DFT results

Calculations on a (010) slab of strontium indium germanide (Sr<sub>3</sub>In<sub>4</sub>Ge<sub>2</sub>) (C2/m) (thickness t = 6.9 Å) with DFT (r2SCAN) yield a specific surface energy of 0.75 J/m^2.
Calculations on a (10-10) slab of Zr<sub>3</sub>C<sub>2</sub>N (slab thickness ca. 8 Å, Miller indices {211} in the underlying cubic lattice, Si substitution at the outermost C positions) with DFT (LDA) yield a calculated band gap of 0.00 eV.
With PET-OMat-S (machine-learned potential), we obtain for a (100) slab of Ca-Pt-Al compound CaPtAl (Pnma) (thickness t = 3.5 Å) a specific surface energy of 1.04 J/m^2.
With DFT (LDA), we obtain for titanium antimonide (Ti<sub>3</sub>Sb) (Pm-3m) a N(E) within ~0.2 eV of E<sub>F</sub> of 1.556 states/eV per atom and a Fermi-surface average of v<sub>F</sub> of 2.265 10⁵ m/s.
With DFT (r2SCAN), we obtain for MnP-type PdSi (Pnma) a N(E) within ~0.2 eV of E<sub>F</sub> of 0.230 states/eV per atom.
With v2-sregTM, we obtain for the Rh-In compound RhIn<sub>6</sub> (P4/mmm) a N(E) within ~0.4 eV of E<sub>F</sub> of 0.486 states/eV per atom.
With r2SCAN+rVV10, we obtain for a neutral oxygen interstitial (O<sub>i</sub>) in Zr-Co-Al compound Zr<sub>2</sub>Co<sub>2</sub>Al (P4/mbm) (30-atom supercell, referenced to the pure elements) (remark: doubtful: it includes the strain energy of another functional's geometry) an E<sub>f</sub> of -3.52 eV.
Calculations on lanthanum iron gallium germanide (La<sub>3</sub>FeGa<sub>3</sub>Ge<sub>2</sub>) (P-62m) with hybrid DFT (HSE06) (remark: doubtful: it includes the strain energy of another functional's geometry) yield a formation energy per atom of -0.52 eV atom⁻¹.
Calculations on a (100) slab of Co-Pd-Ni compound Co<sub>2</sub>Pd<sub>2</sub>Ni<sub>3</sub> (Imm2) (thickness t = 3.9 Å) with DFT-PBEsol yield a WF of 4.64 eV.
With DFT (r2SCAN), we obtain for a (010) slab of Ni-Cu-Al compound NiCu<sub>5</sub>Al<sub>4</sub> (Cm) (thickness t = 6.1 Å) a WF of 4.65 eV.
Calculations on a neutral Ca vacancy in Ca2PdZn3Al4 (P-4m2) (30-atom cell) with hybrid DFT (HSE06) (remark: doubtful) yield a N(E) within ~0.4 eV of E<sub>F</sub> of 0.423 states/eV per atom.
With SevenNet-0 (machine-learned potential), we obtain for the Cr-Co compound CrCo<sub>5</sub> (Pm) a volume per atom of 10.6 Å^3/atom.